PBEsol predicts that randomly placed Sb atoms on Si sites in CoSi2 [Fm-3m] (2.9 per 100 lattice sites, or 4% of the Si sites) has a typical Sb–Sb nearest-neighbor distance of 4.21 Å, a typical d_NN(Sb→Co) of 2.40 Å, a typical d_NN(Sb→Si) of 2.74 Å, a typical Co–Co nearest-neighbor distance of 3.71 Å, a typical d_NN(Co→Si) of 2.27 Å and a typical Si–Si nearest-neighbor distance of 2.63 Å.